Computed values

Crystal, Space group, System, Functional, Remark, Result
Ti3Al, P63/mmc, "neutral Ti vacancy, 24-atom cell", PBEsol, -, calculated HOMO-LUMO energy gap ΔEHL 0.000 eV
ordered Cd0.5Hg0.25Zn0.25Se, "P1, no. 1", "Al dopant on a Hg site, 1-in-4 replacement", LDA, -, calculated HOMO-LUMO energy gap ΔEHL 0.000 eV
GeSb2Se2Te2, "R3m, no. 160", "In dopant on a Ge site, 1-in-4 replacement", LDA, -, calculated HOMO-LUMO energy gap ΔEHL 0.000 eV
Fe3Al2Si3, P-1, "Bi substituting for Si (11-fold site), 1 in 12", PBEsol, -, calculated HOMO-LUMO energy gap ΔEHL 0.000 eV
ordered In0.5Al0.5Sb0.5As0.5, "P3m1, no. 156", "Te dopant on an As site, 25% Te doping", r²SCAN, -, calculated HOMO-LUMO energy gap ΔEHL 0.000 eV
As5SbSe2Te7, "P3m1, no. 156", "S dopant on a Se site (3-fold site), 1-in-6 replacement", r²SCAN, -, calculated HOMO-LUMO energy gap ΔEHL 0.040 eV
ordered Si0.5Ge0.5, "Pnma, no. 62", "Sb dopant on a Ge site, 1-in-16 replacement", GFN1-xTB (tight binding), -, calculated HOMO-LUMO energy gap ΔEHL 0.000 eV
Bi3SbTe6, "Cm, no. 8", "neutral antisite Bi on the Te sublattice (site 4 of 6), simulation box of 30 atoms", optB86b-vdW, -, calculated HOMO-LUMO energy gap ΔEHL 0.000 eV
SnSi5, "P31m, no. 157", "neutral H interstitial, simulation box of 36 atoms", r²SCAN, -, calculated HOMO-LUMO energy gap ΔEHL 0.000 eV
CdI2-type hafnium diselenide, -, "P dopant on a Se site, 12.5% P doping", PBE, -, calculated HOMO-LUMO energy gap ΔEHL 0.000 eV
ordered W0.5Mo0.5S1.5Se0.5, "P3m1, no. 156", "Bi dopant on a Mo site, 11.1% Bi doping", GFN1-xTB (tight binding), -, calculated HOMO-LUMO energy gap ΔEHL 0.000 eV
Cd2ZnSTe2, "P3m1, no. 156", "vanadium dopant on a Zn site, 1-in-4 replacement", PBEsol, "doubtful: the moment doesn't fit the electron count, so bands are partly filled on this k-mesh", calculated HOMO-LUMO energy gap ΔEHL 0.000 eV
SnPb3SSe2Te, "Pmmm, no. 47", -, HSE06@PBE, "doubtful: the k-points may have missed a band edge, or a crossing of bands", calculated HOMO-LUMO energy gap ΔEHL 0.000 eV
KAg2SbS4, "I-42m, no. 121", -, HSE06, -, calculated HOMO-LUMO energy gap ΔEHL 1.636 eV
Ga5AlSb6, "P2, no. 3", "neutral antisite Sb on the Ga sublattice (site 1 of 3), simulation box of 24 atoms", LAK, -, calculated HOMO-LUMO energy gap ΔEHL 0.000 eV
bismuth bromide, "P-31m, no. 162", "Te dopant on a Br site, 5.56% Te doping", PBE0@PBE, -, calculated HOMO-LUMO energy gap ΔEHL 2.406 eV; total magnetization of the cell 1 Bohr magnetons; largest atomic spin magnetic moment 0.344 Bohr magnetons